First-principles data

RuZn₂Si(101̄0) surface (space group P6₃/mmc), d_slab = 3.4 Å | HSE06 | calculated band gap: 0.00 eV
BaAg₂BiAs (space group P4/nmm) | PBEsol | density of states within about 0.4 eV of the Fermi level: 0.270 states/eV per atom
Hf₂Ru₆C (space group Fm3̄m) | PBEsol | Poisson's ratio (Hill average): 0.297 | longitudinal speed of sound in a polycrystal: 5.871 km/s | transverse speed of sound in a polycrystal: 3.157 km/s | elastic Debye temperature: 437.4 K
Sn₂GeSiO₈ (space group Imm2), point defect V_O (q = 0) (site 1 of 4), 36-atom simulation cell, with respect to the elemental phases | HSE06 | formation energy: 4.05 eV
ScBN₂ (space group P3m1) | WC | volume: 10.0 Å³ per atom
Ba₂ZnSn(010) surface (space group P2₁/m), d_slab = 14.4 Å | PBEsol | surface energy: 0.59 J/m²
BeH₂ (beryllium dihydride) (space group I4̄2d), (110) facet, d_slab = 5.6 Å | r2SCAN | surface energy: 0.96 J/m²
NaLaNiWO6 (space group P21/m), neutral O vacancy (site 4 of 4), 40-atom cell | r2SCAN | net spin moment of the cell: 6 μB | largest spin moment on one atom: 1.632 μB
BiInF6 (space group R-3) | HSE06 | calculated widest gap near the Fermi level: 5.755 eV | calculated gap between filled and empty levels: 5.755 eV
Nb₂Ni (space group I4/mcm), point defect Zr_Nb, 1-in-16 replacement | MACE-MPA-0 (machine-learned potential) | substitution energy: -0.11 eV
Y₃LuSc₄In₂N₁₀ (space group C2) | MACE-MPA-0 (machine-learned potential) | formation energy: -1.42 eV per atom
TiAlN₂ (space group I4̄2d) | TPSS | density of states within about 0.4 eV of the Fermi level: 0.520 states/eV per atom